A zinc interstitial defect in monoclinic tungsten(VI) oxide (WO3) (P21/c) was studied in DFT-HSE06 (remark: a lower state may be missing; a less sure level; the host's gap is unsure; this method missed its lab check), where its transition level above valence band (+2/+1) equals 2.98 eV and its transition level below conduction band (+2/+1) equals 0.12 eV.

Pt on Si's site in β-Si3N4 (P63/m) was studied in G0W0 from r2SCAN + r2SCAN relaxation energies (remark: spin-orbit coupling matters here, and is left out; less sure for a partly filled d or f shell; an unsure finite-size correction; the host's gap may be too narrow; not converged with the cell's size; not checked against measurements), where its transition level above valence band (-3/-4) equals 4.64 eV.